Calculated properties

reaction W(cyclo[CCHCHCHCHCH])(C6H6)* → W(C6H6)* + cyclo[CCHCHCHCHCH]* on Si-terminated tetragonal WSi2(112) | optB88-vdW//rev-vdW-DF2 (remark: the same calculation in rev-vdW-DF2 missed its lab check) | reaction barrier measured from the adsorbed reactant 0.14 eV